Computed values

compound; space group; case; method; remark; result
[RuO(C3H2O4)(H2O)3] in water; -; "octahedral, triplet, ligand bound by 2 carboxyl O; ligand, in any protonation state: malonate"; B3LYP-D4/C-PCM with no outer waters; -; "Ru-O(carboxy) bond length 2.005 Å; ruthenium–oxo bond distance 1.746 Å; r_min(Ru–O_water) 2.122 Å; Ru–H2O bond length (max) 2.230 Å"
α-cristobalite SiO2(101) with a single-silanol density of 4.9 nm⁻²; -; "reaction O-SiH(NMe2)2* + Me2NNH2 → O-SiH(NMe2)(NHNMe2)* + HNMe2 (co-reactant's ligand exchange; following O-H* + SiH(NMe2)3 → O-SiH(NMe2)2* + HNMe2; the grafted Si is bonded to one O of the surface), computational cell spanning 1.63 nm^2"; HSE06-D3(BJ)//r2SCAN+rVV10; not checked against measurements; "energy of adsorption of the unreacted species (exothermic taken as negative) -1.07 eV; energy of the separated products relative to the separated reactants 0.00 eV; energy of the separated products relative to the separated reactants for the best site identified -0.21 eV; reaction energy from isolated reactants to adsorbed products (before desorption) -0.71 eV; ΔE_des (gaseous product) 0.71 eV"
threefold-coordinated As with a dangling bond (bonded to one Al, one Ga and one In) near the interface of Al2O3 on As-terminated (001) In0.5Ga0.5As; -; 1.0 Å into the In0.5Ga0.5As from interface 2, the lower As-terminated (001) face of In0.5Ga0.5As against Al2O3, total charge -1, reaction: As-H → bare As + H in a nearby bond; DFT-r2SCAN; "one path at one site in one model; the bonds that change differ from those named; not checked against measurements"; "forward activation energy 0.89 eV; reverse reaction barrier 0.83 eV; ΔE_rxn 0.06 eV"
the reaction TiCl4* → TiCl3* + Cl* on Al-terminated γ-TiAl(110) precovered with 3.7 CH3CH(CH2)CH3 per nm²; -; 1.37 nm² cell; r2SCAN+rVV10//rev-vdW-DF2; "the same calculation in rev-vdW-DF2 missed its lab check on clean surfaces' barriers; the barrier may be too high, as the path starts above the reactants' lowest state; the surface itself rearranges; the layer rearranges into a higher form than its reference, and a lower one may exist; may include a further rebuilding of the surface; the slab's lower magnetic state isn't used"; change in apparent activation energy relative to the clean surface, both measured from the gas phase 1.63 eV
InAlP2(P-4m2):O_P 1.56%, 3.4×10²⁰ cm⁻³; -; ordered-alloy model without spin-orbit coupling, periodic arrangement of neutral dopant atoms, undoped bulk r2SCAN cell dimensions; DFT-r2SCAN; not checked against measurements; "percentage contribution of oxygen to the conduction band minimum (CBM) 0.3 %; minority-spin CBM minus majority-spin CBM 0.005 eV"
MgF2; P42/mnm; rutile-type structure, in shear on (010) along [001], other stresses relaxed; DFT-r2SCAN; -; "bond distance r_Mg–F (bond with the largest elongation, shear strain 37.1%) 2.115 Å; bond distance r_Mg–F (bond with the largest elongation, shear strain 38.5%) 2.126 Å; bond distance r_Mg–F (bond with the largest elongation, shear strain 40.2%) 2.151 Å; bond distance r_Mg–F (bond with the largest elongation, shear strain 42%) 2.197 Å"
InGaZnO4 (amorphous, quench rate = 3 K/ps); -; "O atom (of a hydroxyl; neighbours Zn at 2.10 Å (which has 4 O), In at 2.17 Å (5 O), In at 2.65 Å (6 O); H at 0.974 Å; 0.97 Å from the defect) at interstitial H (charge +1; as a hydroxyl; nearest metals Ga at 2.4 Å, Zn at 2.5 Å, In at 2.6 Å, In at 3.1 Å and Zn at 3.1 Å)"; LAK with a full core hole on r2SCAN geometries; "such values missed their lab check; a learned potential made the glass"; "change in oxygen K-edge X-ray absorption onset energy from that of the same atom without the defect 1.74 eV; O K-edge absorption centroid shift relative to the same atom without the defect 0.74 eV"
Ga-Zn-O in the amorphous phase (Ga:Zn at. ratio 1:1); -; "Zn atom (bonded to 4 O; 3.01 Å from the defect) at an O vacancy holding two H (charge 0; as two H on metals; the missing O was bonded to 2 Ga and 1 Zn; nearest metals Ga at 1.7 Å, Ga at 2.0 Å, Zn at 2.4 Å, Zn at 3.0 Å and Zn at 3.3 Å)"; LAK on r2SCAN geometries; "such values missed their lab check; a learned potential made the glass"; ⁶⁷Zn quadrupole coupling constant (C_Q) 19.4 MHz